First-principles data

Within GGA-PBE, a free-standing 2D crystal of WS2 is found to have an electron effective mass of 0.31 mₑ.

Within GGA-PBEsol, SrLaGaO4 (I4mm) ((110) in-plane biaxial strain of +0.75%) is found to have an electron effective mass of 0.65 mₑ.

ordered Sn0.5Si0.5O2 (P21) (shear strain of +3.6% between the [100] and [010] directions) was studied in GGA-PBEsol, where its electron effective mass equals 0.53 mₑ.

Within GGA-PBE, ordered WS1.75Se0.25 (Cm) (remark: doubtful) is found to have an electron effective mass of 0.49 mₑ.

Within GGA-PBE, La2YScO6 (Pm) is found to have an electron effective mass of 0.66 mₑ.

ordered Sr0.5Ca0.5SnO3 (I-42m) was studied in r²SCAN, where its electron effective mass equals 0.31 mₑ.

W2MoO9 (Cmmm) was studied in r²SCAN (remark: doubtful), where its electron effective mass equals 0.25 mₑ.

Within RPBE, Mg2PCl (R3m) is found to have an electron effective mass of 0.23 mₑ.